Simulation summary

compound	space group	system	theory	result
hcp Ru	P63/mmc	Ag substituting for Ru, 4.17% Ag	r²SCAN	lattice constant a 2.710 angstrom; unit-cell parameter c 4.282 angstrom; avg. dopant–NN distance (12 neighbors) 2.722 angstrom; relative change in volume per atom 0.947 %
CaPt7Sb2P2	#139	Pb on the Sb site (PbSb), 1 out of 4	r²SCAN	lattice constant a 3.937 angstrom; unit-cell parameter c 29.41 angstrom; avg. dopant–NN distance (5 neighbors) 2.818 angstrom; relative change in volume per atom 0.578 %